{"formula": "intermediate minimum along the reaction coordinate for Si–O scission by H3PO4 in the water-solvated SiO2 model cluster Si(OH)2F-OSiH3", "case": "4 further explicit waters, etchant at 1 mol/L, associative path; at this point: adduct", "xc": "B3LYP-D4/C-PCM", "Si-O bond distance (bond to the leaving group) [Å]": 1.650}
{"formula": "intermediate of the gas-phase silylation Ir(acac)(CO)2 + Si2Cl6 → Ir(SiCl3)(CO)2 + SiCl3OC(CH3)(CHC(CH3)(O))", "case": "singlet, whose only reacting bonds are the old Ir-O and the new Ir-Si, off the path; acac: acetylacetonate", "xc": "ωB97X-D3(BJ)", "Si-O internuclear distance for the bond formed in going from reactants to products [Å]": 2.98, "Mayer bond order of the Si–O bond formed in the reaction": 0.05}
{"formula": "the third transition state in the aqueous cleavage of the Si-O bond of SiF3-OAl(OH)2(H2O) (a cluster model of a silicate of Al) by acid hydrolysis with H3O⁺", "case": "3 further explicit waters, etchant at 1 mol/L, associative path; at this point: Si-O breaks and H transfer", "xc": "B3LYP-D4/C-PCM", "Si-O bond distance (bond to the leaving group) [Å]": 2.912, "imaginary-mode frequency νi (magnitude) [cm-1]": 115}
{"formula": "the first intermediate in the aqueous cleavage of the Si-O bond of SiF3-OSi(OH)3 (a cluster model of SiO2) by H3PO4", "case": "no further explicit waters, etchant at 1 mol/L, associative path; at this point: adduct", "xc": "B3LYP-D4/C-PCM", "Si-O bond distance (bond to the leaving group) [Å]": 1.634}
{"formula": "second transition state in the aqueous cleavage of the Si-O bond of Si(CH2OH)(OH)2-OSiH3 (a cluster model of a low-k film or a silane's monolayer) by water (helped by H3PO4)", "case": "3 further explicit waters, etchant at 1 mol/L, associative path; at this point: Si-O breaks and H transfer", "xc": "B3LYP-D4/C-PCM", "Si-O bond distance (bond to the leaving group) [Å]": 1.885, "imaginary-mode frequency νi (magnitude) [cm-1]": 486}
{"formula": "first intermediate in the aqueous cleavage of the Si-O bond of Si-OH at a bridgehead of the cage Si(OSiH2O)3SiH (a cluster model of SiO2) by H3PO4", "case": "3 further explicit waters, etchant at 1 mol/L, associative path; at this point: adduct", "xc": "B3LYP-D4/C-PCM", "Si-O bond distance (bond to the leaving group) [Å]": 1.670}
{"formula": "saddle point for the gas-phase Si(OCH3)(OH)3 + H2O → Si(OH)4 + CH3OH protonolysis reaction", "case": "on the singlet potential energy surface", "xc": "ωB97X-D3(BJ)", "length of the breaking Si–O bond [Å]": 1.80, "Mayer bond order for the Si-O bond being cleaved": 0.74, "length of the breaking H–O bond [Å]": 1.32, "Mayer bond order for the H-O bond being cleaved": 0.37, "Si···O separation in the nascent bond [Å]": 1.89, "Mayer bond order of the developing silicon–oxygen bond": 0.80}
{"formula": "the third transition state in the aqueous cleavage of the Si-O bond of Si(OSiH3)3-OH (a cluster model of SiO2) by HO2⁻ (keeping its O-O bond)", "case": "3 further explicit waters, etchant at 1 mol/L, associative path; at this point: Si-O breaks", "xc": "B3LYP-D4/C-PCM", "Si-O bond distance (bond to the leaving group) [Å]": 2.213, "imaginary-mode frequency νi (magnitude) [cm-1]": 108}